a free-standing (100) film of 6 cation layers cut from antipolar orthorhombic (Pbca) HfO2, indexed on a 10.0 × 5.2 × 5.0 Å cell, with 2 H2O taken up on each face per 26 Å² cell
functional: r2SCAN+rVV10
remark: not checked against measurements; sensitive to the arrangement of H
absolute vacuum-level difference between the two surfaces: 0.00 eV
IE shift vs. bare film (from bulk E_v, avg. of both faces): -0.60 eV

vacuum-separated Hf0.5Zr0.5O2 (-111) slab containing 5 cation layers and constructed from the monoclinic structure (space group P21/c), alternating planes of hafnium and zirconium, uptake of 4 HF per 44 Å² cell on each face
functional: r2SCAN+rVV10
remark: not checked against measurements; sensitive to the arrangement of H
absolute vacuum-level difference between the two surfaces: 0.10 eV
IE shift vs. bare film (from bulk E_v, avg. of both faces): -0.48 eV

freestanding anatase (I41/amd) TiO2 (001) slab with 6 cation layers, (2×2) cell, 1 H2O(ads)/57 Å² on each side
functional: PBEsol on r2SCAN+rVV10 geometries
remark: not checked against measurements; sensitive to the arrangement of H
absolute vacuum-level difference between the two surfaces: 0.00 eV

a free-standing (11-20) film of 10 cation layers cut from wurtzite (P63mc) ZnO, with 1 × (O replaced by NH) on each face per 29 Å² cell
functional: LDA on r2SCAN+rVV10 geometries
remark: not checked against measurements; sensitive to the arrangement of H
absolute vacuum-level difference between the two surfaces: 0.01 eV

vacuum-separated ZrO2 (010) slab containing 6 cation layers and constructed from the monoclinic structure (space group P21/c), after adsorption of 1 HCl per 27 Å² on each of the two surfaces
functional: LDA on r2SCAN+rVV10 geometries
remark: not checked against measurements; sensitive to the arrangement of H
absolute vacuum-level difference between the two surfaces: 0.00 eV

a free-standing (10-10) film of 6 cation layers cut from wurtzite (P63mc) AlN, 2×1 cell, with 1 NH3 taken up on each face per 31 Å² cell
functional: PBEsol on r2SCAN+rVV10 geometries
remark: not checked against measurements; sensitive to the arrangement of H
absolute vacuum-level difference between the two surfaces: 0.00 eV

a free-standing (0001) film of 8 cation layers cut from α (corundum, R-3c) Al2O3, indexed on a 4.8 × 4.8 × 13.0 Å cell, with 1 HCl taken up on each face per 20 Å² cell
functional: PBEsol on r2SCAN+rVV10 geometries
remark: not checked against measurements; sensitive to the arrangement of H
absolute vacuum-level difference between the two surfaces: 0.00 eV

a free-standing (11-20) film of 10 cation layers cut from wurtzite (P63mc) GaN, with 1 H2O taken up on each face per 29 Å² cell
functional: LDA on r2SCAN+rVV10 geometries
remark: not checked against measurements; sensitive to the arrangement of H
absolute vacuum-level difference between the two surfaces: 0.00 eV

a free-standing (110) film of 8 cation layers cut from cubic (fluorite, Fm-3m) CeO2, with 4 HF taken up on each face per 42 Å² cell
functional: r2SCAN+rVV10
remark: not checked against measurements; sensitive to the arrangement of H
absolute vacuum-level difference between the two surfaces: 0.01 eV
IE shift vs. bare film (from bulk E_v, avg. of both faces): 2.16 eV

free-standing rock-salt (Fm-3m) MgO(100) slab with 8 cation layers, (2×2) cell, 1 H2O(ads)/35 Å² on each side
functional: r2SCAN on r2SCAN+rVV10 geometries
remark: not checked against measurements; sensitive to the arrangement of H
absolute vacuum-level difference between the two surfaces: 0.00 eV

4-cation-layer rutile (P42/mnm) GeO2(110) slab in vacuum, 2×1 supercell, 2 × (NH substituted for O) per 36 Å² cell on each surface
functional: PBEsol on r2SCAN+rVV10 geometries
remark: not checked against measurements; sensitive to the arrangement of H
absolute vacuum-level difference between the two surfaces: 0.01 eV